DFT results

[transition-state theory on rev-vdW-DF2//r2SCAN+rVV10 (no better than guessing on published processes)] bare W(110) as against amorphous SiO2 with 4.1 × 10¹⁴ OH/cm², initial uptake of triethylaluminium after the inhibitor aniline (100 Pa; a full layer wherever it stays), p_precursor = 10 Pa (remark: this method missed its lab check on sticking probabilities; first steps on ideal surfaces, not a film's selectivity; one patch of a glass that a learned potential made; the slab has a lower form; this approach missed its lab check on selectivity; uptake on W(110) may be too high): decadic logarithm of the uptake rate ratio r(W(110))/r(SiO2) at 150 °C = 0.0, decadic logarithm of the uptake rate ratio r(W(110))/r(SiO2) at 250 °C = 0.0, decadic logarithm of the uptake rate ratio r(W(110))/r(SiO2) at 350 °C = -0.9